Calculated properties

We ran DFT-LDA on Ag4AsSb3Se4 [Pm, no. 6] (remark: doubtful: it includes the strain energy of another functional's geometry) and found that its mixing enthalpy with respect to Pnma AgSbSe and Pnma AgAsSe is -0.590 meV/atom.